formula	symmetry	case	functional	remark	result
tetragonal GeO2	-	F–vacancy defect pair (F_O–Va_O), ground-state configuration along the migration path	HSE06 hybrid DFT	a rival form or path lies close; not checked against measurements	V_rel (q = +1, EF = VBM) -1.1 Å^3; Ω_rel for q = +1 with EF at the conduction-band minimum 7.4 Å^3
baddeleyite (ZrO2)	-	substitutional Cl impurity at the O site (Cl_O), minimum-energy configuration at every charge state	HSE06 hybrid DFT	not checked against measurements	relaxation volume ΔV_rel of the 0 charge state 6.0 Å^3
monoclinic HfO2	-	N–vacancy defect pair (N_O–Va_O), minimum-energy configuration at every charge state	HSE06 hybrid DFT	not checked against measurements	V_rel (q = -1, EF = VBM) 0.9 Å^3; Ω_rel for q = -1 with EF at the conduction-band minimum 0.8 Å^3; dE_f/dε_∥ ((001) biaxial strain, tension positive, charge state -1, EF = E_VBM) -42 meV/%; linear coefficient of E_f(ε) for uniaxial stress in the [100] direction, ε > 0 in tension, charge state -1, εF at the VBM -53 meV/%
C	Fd-3m	As at a substitutional site (As_C), minimum-energy configuration at every charge state	HSE06 hybrid DFT	-	V_rel (q = +1, EF = VBM) 10.8 Å^3; Ω_rel for q = +1 with EF at the conduction-band minimum 11.7 Å^3; dE_f/dε_∥ ((001) biaxial strain, tension positive, charge state +1, EF = E_VBM) -559 meV/%; linear coefficient of E_f(ε) for uniaxial stress in the [110] direction, ε > 0 in tension, charge state +1, εF at the VBM -277 meV/%
wurtzite AlN	P63mc	interstitial H next to interstitial H, in its lowest form at each charge	HSE06 hybrid DFT	the pair may not be bound; not checked against measurements	V_rel (q = -2, EF = VBM) 8.2 Å^3; Ω_rel for q = -2 with EF at the conduction-band minimum -5.8 Å^3; dE_f/dε_∥ ((001) biaxial strain, tension positive, charge state -2, EF = E_VBM) -287 meV/%; linear coefficient of E_f(ε) for uniaxial stress in the [100] direction, ε > 0 in tension, charge state -2, εF at the VBM -102 meV/%
fluorite-type CoSi2	-	P–vacancy defect pair (P_Si–Va_Si), ground-state configuration along the migration path	GGA-PBEsol	not checked against measurements	relaxation volume -6.6 Å^3
MgO	-	F–H defect pair (F_O–H_i), minimum-energy configuration at every charge state	r2SCAN meta-GGA	the pair may not be bound; not checked against measurements	V_rel (q = +2, EF = VBM) 8.5 Å^3; Ω_rel for q = +2 with EF at the conduction-band minimum 28.1 Å^3; biaxial strain coefficient of the defect formation energy ((001) plane, tensile positive), lowest value over all orientations, charge state +2, Fermi energy at the valence-band edge -126 meV/%; max. slope of formation energy vs. (001) biaxial tensile strain across orientational variants of the defect, q = +2, EF = VBM -121 meV/%; strain sensitivity of the defect formation energy under [110] uniaxial tensile stress, signed minimum over orientations (q = +2, Fermi level at VBM) -79 meV/%; max ∂E_form/∂ε for [110] uniaxial stress, tension positive, maximum taken over orientations, charge state q = +2, εF = VBM -39 meV/%
Si	-	W interstitial (W_i), ground-state configuration along the migration path	HSE06 hybrid DFT	the same calculation in r2SCAN missed its lab check	relaxation volume ΔV_rel of the 0 charge state 2.4 Å^3
B20 CoSi	P2_13	substitutional P impurity at the Si site (P_Si)	GGA-PBEsol	not checked against measurements	relaxation volume -0.8 Å^3; slope of the defect formation energy versus biaxial strain in the (001) plane (tensile positive) 15 meV/%; formation energy change per unit tensile strain under [100] uniaxial stress 5 meV/%
YSi	Cmcm	Y interstitial (Y_i), most stable open-site configuration found, dumbbells excluded	r2SCAN meta-GGA	-	defect relaxation volume (96-site supercell) 24.7 Å^3; Bader charge of the Y interstitial 0.65 e
4H-SiC	-	substitutional Zn impurity at the Si site (Zn_Si), minimum-energy configuration at every charge state	DD-r2SCAN	not checked against measurements	V_rel (q = -2, EF = VBM) 5.8 Å^3; Ω_rel for q = -2 with EF at the conduction-band minimum 4.8 Å^3; dE_f/dε_∥ ((001) biaxial strain, tension positive, charge state -2, EF = E_VBM) -89 meV/%; linear coefficient of E_f(ε) for uniaxial stress in the [100] direction, ε > 0 in tension, charge state -2, εF at the VBM -36 meV/%
c-In2O3	-	vacant In site (Va_In), minimum-energy configuration at every charge state	r2SCAN meta-GGA	not checked against measurements	V_rel (q = -3, EF = VBM) 8.4 Å^3; Ω_rel for q = -3 with EF at the conduction-band minimum -7.8 Å^3; dE_f/dε_∥ ((001) biaxial strain, tension positive, charge state -3, EF = E_VBM) -89 meV/%; strain sensitivity of the defect formation energy under [110] uniaxial tensile stress, signed minimum over orientations (q = -3, Fermi level at VBM) -59 meV/%; max ∂E_form/∂ε for [110] uniaxial stress, tension positive, maximum taken over orientations, charge state q = -3, εF = VBM -1 meV/%
Au	Fm-3m	Sb on Au's site at the intrinsic stacking fault on (111)	r2SCAN (VASP)	-	relaxation volume at a bulk-like site far from the fault plane 7.1 Å^3
wurtzite GaN	P63mc	As on N's site next to B on Ga's site, in its lowest form at each charge	r2SCAN meta-GGA	not checked against measurements	relaxation volume ΔV_rel of the 0 charge state 4.6 Å^3; strain derivative of the formation energy in charge state 0 under tensile biaxial strain in the (001) plane -93 meV/%; dE_f/dε for uniaxial stress ∥ [100] (ε > 0 in tension, q = 0, min. over orientations) -50 meV/%; strain sensitivity of the defect formation energy under [100] uniaxial tensile stress, signed maximum over orientations (q = 0) 6 meV/%
WC-type TaN	-	substitutional Be impurity at the Ta site (Be_Ta)	RPBE	not checked against measurements	relaxation volume -2.9 Å^3; on-site magnetic moment of the solute 0.0 μ_B; defect-induced change in total magnetic moment 0.0 μ_B; slope of the defect formation energy versus biaxial strain in the (001) plane (tensile positive) 116 meV/%; formation energy change per unit tensile strain under [100] uniaxial stress 41 meV/%
β-Ga2O3	-	substitutional Nb impurity at the Ga site (Nb_Ga), minimum-energy configuration at every charge state	r2SCAN meta-GGA	not checked against measurements	V_rel (q = +1, EF = VBM) 6.3 Å^3; Ω_rel for q = +1 with EF at the conduction-band minimum 13.5 Å^3